{"formula": "isolated Ir atom on defective free-standing ML GaSe (one V_Se, upper face)", "case": "adatom site after deposition from below", "xc": "r2SCAN+rVV10", "remark": "this method missed its lab check", "z (mid-plane of the sheet = 0) [angstrom]": -3.85}
{"formula": "interstitial O in non-crystalline In-Zn oxide of metal ratio In:Zn = 5:1", "case": "at a site where it rests at charge 0 as a peroxide ion, with O bonded to In at 2.31 Å, In at 2.36 Å, In at 2.42 Å, and O bonded to Zn at 2.06 Å, In at 2.20 Å, In at 2.39 Å", "xc": "hybrid DFT (HSE06)", "remark": "a learned potential made the glass; not checked against measurements, and a related check on crystals missed; the RPA puts such levels lower in energy; one site in one model", "E_CBM - E(0/2-) [eV]": 0.31}
{"formula": "amorphous In-Ga-Zn oxide (In:Ga:Zn = 5:1:3)", "case": "In atom (bonded to 5 O; 3.57 Å from the defect) at an O vacancy (charge 0; the missing O was bonded to 3 In and 1 Zn; nearest metals In at 1.7 Å, In at 1.8 Å, In at 2.7 Å, Zn at 2.7 Å and In at 3.6 Å)", "xc": "DFT (r2SCAN)", "remark": "such values missed their lab check, which had only other elements; a learned potential made the glass", "¹¹⁵In C_Q [MHz]": -288, "asymmetry parameter η of the electric field gradient tensor": 0.47}
{"formula": "conversion of adsorbed CH₃CNCH₃ and adsorbed oxygen into adsorbed CH₃NCCH₂ and adsorbed OH on Ru(101̄1)", "xc": "harmonic transition-state theory on RPBE//rev-vdW-DF2", "log10(kf/s⁻¹) at 200 °C, per site at unit coverages": -0.3, "log10(kf/s⁻¹) at 300 °C, per site at unit coverages": 1.9, "log10(kf/s⁻¹) at 400 °C, per site at unit coverages": 3.5, "log10 of the reverse rate constant in s⁻¹ at 300 °C, per site at unit coverages": 5.9}
{"formula": "pre-reaction adduct of Al(CH₃)₃ with the OSiH₂OSiH₂OSiH₂OSiH₂ ring en route to Al(OSiH₂OSiH₂OSiH₂OSiH₂CH₃)(CH₃)₂ in the gas phase", "case": "singlet; second reactant: a molecular model of a siloxane ring of four Si; surface modeled: silica", "xc": "ωB97X-D3(BJ)", "Al–C distance (bond broken in the reaction) [angstrom]": 1.97, "Mayer bond order of the Al–C bond broken in the reaction": 1.04, "Si–O distance (bond broken in the reaction) [angstrom]": 1.68, "Mayer bond order of the Si–O bond broken in the reaction": 0.94, "aluminum–oxygen distance for the bond that the reaction forms [angstrom]": 2.04, "Mayer bond order of the Al–O bond formed in the reaction": 0.35}
{"formula": "MoSi₂ (molybdenum disilicide)", "sg": "I4/mmm", "case": "freestanding 0.78 nm (001) film, atomic layers: 6, termination: Si on Mo (both surfaces), as-cut outer layer spacing: 1.29 Å, adsorbate: F (ordered, top surface), coverage: 9.7 atoms/nm², temperature: 300 K, current direction: [110]", "xc": "RPBE on rescaled r2SCAN geometries", "remark": "not checked against measurements", "Sharvin conductance per unit width with EF shifted by -0.2 eV [G₀/nm]": 4.64, "Sharvin conductance per unit width with EF shifted by -0.1 eV [G₀/nm]": 4.82, "Sharvin conductance per unit width with EF shifted by +0.1 eV [G₀/nm]": 7.37, "Sharvin conductance per unit width with EF shifted by +0.2 eV [G₀/nm]": 5.49}
{"formula": "amorphous In-Zn oxide (In:Zn = 1:3)", "case": "Zn atom (neighbours O at 1.92, 1.93 and 2.03 Å; H at 1.61 Å; nearest metal Zn at 2.64 Å; 1.61 Å from the defect) at an O vacancy holding two H (charge +1; as two H on metals; the missing O was bonded to 2 In and 2 Zn; nearest metals Zn at 1.8 Å, Zn at 2.4 Å, In at 2.5 Å, In at 2.6 Å and Zn at 2.7 Å)", "xc": "DFT (r2SCAN)", "remark": "a learned potential made the glass; the structure isn't a minimum in HSE06; the isotropic part lacks core polarization; this form is never the stable one in HSE06", "isotropic part of the ⁶⁷Zn hyperfine interaction [MHz]": 24.1, "smallest-magnitude ⁶⁷Zn A-tensor principal component [MHz]": 19.8, "⁶⁷Zn hyperfine tensor eigenvalue of second-largest magnitude [MHz]": 22.0, "⁶⁷Zn hyperfine coupling Azz (largest-magnitude principal value) [MHz]": 30.5}
{"formula": "clean AlAs(110)", "case": "band of the As-H stretch of AsH bonded to Al and C (one mode per cell) at the reacting site after the step AsH2C(CH3)3(g) → AsHC(CH3)3* + H* (at two bonded surface atoms (bare Al and bare As)), A_cell = 1.4 nm²", "xc": "r2SCAN+rVV10", "remark": "the product may have lower forms", "average length of the bonds undergoing the stretching vibration [angstrom]": 1.519, "Cartesian force constant of the bonded pair projected onto the bond axis [eV/Å²]": 16.5}
{"formula": "the gas-phase dissociative electron attachment e⁻ + MnOF2 → MnF2⁻ + O", "xc": "r2SCAN-D4//ωB97X-D3(BJ)", "remark": "not checked against measurements", "thermochemical threshold at 0 K [eV]": 2.53}
{"formula": "NH2 adsorbed on bare α-MoO3(010)", "case": "coverage 0.77 per nm², intact", "xc": "RPBE-D3//r2SCAN+rVV10", "remark": "not checked against measurements", "E_slab+ads − E_slab − E_ads,free [eV]": -0.76}
{"formula": "a-InGaZnO₄ at a low density of 5.53 g/cm³", "case": "O atom (bonded to 4 In at 2.07 to 2.32 Å), quenched sample no. 3, free of defects", "xc": "r2SCAN with semicore states", "remark": "such values missed their lab check; a learned potential made the glass; the sign means little, as η is near 1", "oxygen-17 quadrupolar coupling C_Q [MHz]": 2.39}
{"formula": "OH-terminated amorphous SiO₂ (4.1 OH nm⁻²)", "case": "TaCl5 adsorbed, slab cell with a surface area of 1.45 nm²", "xc": "r2SCAN+rVV10", "remark": "one patch of a glass that a learned potential made; the slab has a lower form", "dipole moment change per cell upon adsorption (positive end outward = positive) [e Å]": -0.34, "ZPE correction to E_ads [eV]": 0.01, "harmonic entropy change of adsorption, ΔS_ads(250 °C, 1 bar) [J/(mol K)]": -188}
{"formula": "β-silicon nitride", "case": "Sb substituting for N (Sb_N), N site with 3 Si ligands, mean bond length 1.74 Å, net spin moment 0 μB when the charge is -2 and 1 μB when it is -3", "xc": "DFT (r2SCAN)", "remark": "it has rearranged away from the named sites; one charge is never the lowest (negative U); such barriers missed their lab check, and real ones can be far lower", "classical electron capture barrier at charge -2 from the configuration coordinate diagram [eV]": 0.07, "ΔEb for e⁻ capture (Marcus), initial charge state -2 [eV]": 0.07}
{"formula": "V_N in the a-SiO₂/TaN(001) stack (two TaN(001) electrodes, O excess of 4.0 nm⁻²)", "case": "4.4 angstrom beneath interface no. 1 within the electrode, bonding partners 6 Ta, 8.0×10¹³ per square centimetre", "xc": "DFT (PBEsol)", "remark": "one site in one model; not checked against measurements", "E_form (EF = electrode Fermi level, μ referenced to molecular N₂) [eV]": 0.92}
{"formula": "isolated slab with 5 metal-atom layers built from bulk P21/c Hf₀.₅Zr₀.₅O₂ in the (1̄11) orientation", "case": "Hf and Zr on alternating planes, each surface covered with 3 HCl per 44 Å² cell", "xc": "r2SCAN+rVV10", "remark": "not checked against measurements; sensitive to the arrangement of H; the k-mesh can miss a band edge", "χ (bulk CBM, two-surface average) [eV]": 4.47}
{"formula": "Si (silicon)", "case": "substitutional Ni (Ni_Si), lowest formation energy configuration for each q", "xc": "hybrid DFT (HSE06)", "remark": "the spin is unsure", "V_rel (q = -2, EF = VBM) [Å3]": -5.0, "V_rel (q = -2, EF = CBM) [Å3]": 0.7, "(dE_f/dε_∥)_min over orientations, (001) biaxial strain, tension positive, q = -2, EF = E_VBM [meV/%]": 0, "maximum dE_f/dε over defect orientations for biaxial tensile strain in the (001) plane, q = -2, EF at the VBM [meV/%]": 58, "lowest slope of formation energy vs. tensile strain among defect orientations, uniaxial stress along [110], charge -2, Fermi level at the valence band maximum [meV/%]": -42, "maximum strain derivative of the defect formation energy over orientations, uniaxial tension along [110], charge state -2, Fermi level at the VBM [meV/%]": 42}